First-principles data

Q: What does r2SCAN+U give for tetragonal PbMn(SO4)2 (space group P4_32_12)?
A: The density-of-states mass of conduction electrons is 6.8 m_e, the effective DOS Nc (T = 300 K) is 4.4e+20 cm^-3, the energy separation to the next conduction band of the same spin is 0.00 eV, the effective hole mass is 4.5 m_e, the density-of-states mass md* for holes is 12 m_e and the effective density of states in the valence band at room temperature is 1e+21 cm^-3.

Q: What does r2SCAN+rVV10 give for orthorhombic BaMgSnSb2 (space group Cmc2_1)?
A: The interband absorption edge is 0.54 eV, the solar absorptance at zero transmittance is 51 %, the T_lum (film thickness 10 nm) is 28 %, the hyperbolic spectral bandwidth Δ(ħω) is 0.00 eV and the average interband ε₂ between 800 and 2500 nm is 17.